Computed values

Within TPSS, VSeTe (P-3m1) is found to have a density of states at the Fermi level of 0.163 states/eV per atom, a spin polarisation near the Fermi level of -56.00 % and a largest spin moment on one atom of 0.889 μB.

PtIr3GeSi3 (Pm) was studied in PBE, where its density of states at the Fermi level equals 0.239 states/eV per atom.